First-principles data

With PBE0-D3(BJ)//ωB97X-D3(BJ), we obtain for gas-phase dissociative electron capture by PH$_2$(hmds) giving neutral PH$_2$ and the hexamethyldisilazide anion (hmds: bis(trimethylsilyl)amido) (remark: not checked against measurements) a thermodynamic threshold (T = 0 K) of 0.85 eV.
With B2GP-PLYP-D3(BJ)//ωB97X-D3(BJ), we obtain for the gas-phase dissociative ionization e⁻ + AsMe2(OtBu) → AsMe2 + OtBu⁺ (rearranged) + 2 e⁻ (remark: not checked against measurements) a thermodynamic threshold (T = 0 K) of 8.99 eV.
With B2GP-PLYP-D3(BJ)//ωB97X-D3(BJ), we obtain for the gas-phase dissociative ionization e⁻ + Fe(CO)3(NCMe) → Fe(CO)2(NCMe)⁺ (rearranged) + CO + 2 e⁻ (NCMe: acetonitrile) (remark: not checked against measurements; spin-contaminated) a thermodynamic threshold (T = 0 K) of 7.21 eV.
Calculations on the gas-phase ion-pair formation e⁻ + MgCp(OtBu) → Mg(OtBu)⁺ (rearranged) + Cp⁻ + e⁻ with PBE0-D3(BJ)//ωB97X-D3(BJ) (remark: not checked against measurements) yield a thermodynamic threshold (T = 0 K) of 8.79 eV.
Calculations on the gas-phase ion-pair formation e⁻ + MgPhCl → MgCl⁻ + Ph⁺ + e⁻ with B2GP-PLYP-D3(BJ)//ωB97X-D3(BJ) (remark: not checked against measurements) yield a thermodynamic threshold (T = 0 K) of 9.79 eV.
With ωB97M-V//ωB97X-D3(BJ), we obtain for the gas-phase dissociative ionization e⁻ + Hf(NMe2)3(OAc) → Hf(NMe2)2(OAc)⁺ + NMe2 + 2 e⁻ (remark: not checked against measurements) a thermodynamic threshold (T = 0 K) of 9.04 eV.
With r2SCAN-D4//ωB97X-D3(BJ), we obtain for the gas-phase ion-pair formation e⁻ + NbF4(OiPr) → NbF3(OiPr)⁺ + F⁻ + e⁻ (remark: not checked against measurements) a thermodynamic threshold (T = 0 K) of 8.95 eV.
With ωB97M-V//ωB97X-D3(BJ), we obtain for the gas-phase ion-pair formation e⁻ + V(NtBu)I3 → VI3⁻ + NtBu⁺ (rearranged) + e⁻ (remark: not checked against measurements; far from the other functionals; the double hybrid and the other functionals disagree) a thermodynamic threshold (T = 0 K) of 5.97 eV.
With CCSD(T)//ωB97X-D3(BJ), we obtain for the gas-phase ion-pair formation e⁻ + Zr(MeCp)Me → Zr(MeCp)⁺ + CH3⁻ + e⁻ (remark: not checked against measurements) a thermodynamic threshold (T = 0 K) of 8.45 eV.
Calculations on the gas-phase dissociative electron attachment e⁻ + SbMe2Ph → SbMePh + CH3⁻ with r2SCAN-D4//ωB97X-D3(BJ) (remark: not checked against measurements) yield a thermodynamic threshold (T = 0 K) of 2.34 eV.
Calculations on the gas-phase dissociative ionization e⁻ + Hf(NHtBu)(OMe)3 → Hf(NHtBu)(OMe)2⁺ (rearranged) + OCH3 + 2 e⁻ with r2SCAN-D4//ωB97X-D3(BJ) (remark: not checked against measurements) yield a thermodynamic threshold (T = 0 K) of 10.43 eV.
Calculations on the gas-phase dissociative electron attachment e⁻ + Pt(CO)3(NMe3) → Pt(CO)2(NMe3)⁻ (as loosely held pieces) + CO with ωB97M-V//ωB97X-D3(BJ) (remark: not checked against measurements) yield a thermodynamic threshold (T = 0 K) of 0.23 eV.